Calculated properties

tetragonal CuAl2Se4 (No. 121), substitutional S on the Se site, 1-in-20 replacement by DFT-PBEsol -> density of states within about 0.4 eV of the Fermi energy 0.472 states/eV per atom
monoclinic Sc4PSe2S (No. 10), neutral P-on-Se antisite defect (site 1 of 2), cell size N_atoms = 32 by DFT-r2SCAN -> mean radial displacement of the defect's first coordination shell (positive outward) -0.136 Å, maximum host-atom displacement Δr_max 0.141 Å
Mg2La8In (C2/m), (001) surface, 22.8 Å film by DFT-HSE06 (remark: doubtful: it includes the strain energy of another functional's geometry) -> surface energy per unit area 0.9 J/m2
monoclinic In3AsS3 (No. 8) by DFT-HSE06 -> mean atomic volume 28 Å^3/atom
triclinic MgHgAs (No. 2) by DFT-PBEsol -> mean atomic volume 24 Å^3/atom
orthorhombic CoAsO4 (No. 30), substitutional Zn on the Co site, 1-in-4 replacement by DFT-PBEsol -> total spin magnetic moment of the cell 1 μ_B, maximum atom-resolved spin moment 0.254 μ_B
Mn6Rh5Pd (Cmmm), (010) surface, 19.1 Å film by DFT-PBEsol -> density of states within about 0.2 eV of the Fermi energy 0.856 states/eV per atom, DOS spin polarization near E_F 48.17 %, maximum atom-resolved spin moment 3.861 μ_B
tetragonal Ca3Pd2 (No. 127) by MACE-MPA-0 (machine-learned potential) -> mean atomic volume 26 Å^3/atom
tetragonal Ta3Nb4CN6 (No. 107) by MACE-MPA-0 (machine-learned potential) -> compression modulus 306 GPa
rhombohedral Ba2Pd6AuB (No. 166) by r2SCAN+rVV10+SOC -> density of states within about 0.4 eV of the Fermi energy 0.248 states/eV per atom
AgCu3Al12 (Fmmm), Au substituting for Cu (next to 4 Ag and 8 Al), 1 in 6 by DFT-r2SCAN -> density of states within about 0.4 eV of the Fermi energy 0.278 states/eV per atom
HfFe4Al (F-43m), Zr substituting for Hf, 1 in 4 by DFT-r2SCAN -> lattice parameter a 6.854 Å, average of the 16 shortest interatomic distances from the doping site 2.885 Å, change in cell volume per atom 0.471 %
Nb14WZn (P4/mmm), neutral W-on-Nb antisite (site 1 of 5), 32-atom cell by BEEF-vdW -> density of states within about 0.4 eV of the Fermi energy 1.081 states/eV per atom
trigonal ordered GaTe0.625S0.375 (No. 156), substitutional Sb on the S site (site 2 of 3), 1-in-9 replacement by r2SCAN+D3(BJ) (remark: doubtful) -> total spin magnetic moment of the cell 0.125 μ_B, maximum atom-resolved spin moment 0.035 μ_B
TaMo2ReSe8 (Pmm2) by r2SCAN+D3(BJ) -> Poisson's ratio (Voigt–Reuss–Hill average) 0.218
monoclinic Cd2Hg4ZnTe7 (No. 8), substitutional Bi on the Te site (site 4 of 7), 1-in-21 replacement by SG4 -> substitution energy 1.8 eV